Computed values

* RbVMoO6 (space group Cc): r2SCAN meta-GGA static dielectric constant κ 32
* CuGaGe2P4 (space group I-42m), temperature: 300: Boltzmann equation in PET-MAD, on a structure that the potential relaxed and DFT didn't average phonon thermal conductivity at 300 K from Boltzmann transport with an ML potential 38.59 W m-1 K-1, lattice thermal conductivity (LTC) along the highest-LTC direction, MLFF-based BTE, 300 K 39.32 W m-1 K-1, lattice thermal conductivity along the least conductive direction at 300 K (BTE, machine-learned potential) 37.13 W m-1 K-1, ratio of κ_L along the most conductive direction to that along the least conductive at 300 K (Boltzmann transport, ML interatomic potential) 1.06, Tr(κ_L)/3 of the isotope-pure crystal at 300 K from the phonon Boltzmann equation with an ML interatomic potential 40.83 W m-1 K-1, mean ratio of phonon linewidth to phonon frequency at 300 K from the Boltzmann equation with MLIP force constants 0.9 %
* TaSbO4 (space group Cc): GGA-PBEsol density 7.50 g/cm^3 [observed: TaSbO4 (stibiotantalite, Pna21): density 7.53 g/cm³]
* NaSnS2 (space group R-3m): r²SCAN+rVV10 ΔE_f -0.8 eV atom⁻¹